rMS-RPBEl predicts that a (11-20)-oriented CuNiTa surface (#187) (6.2 Å thick film) has a work function of 4.63 eV.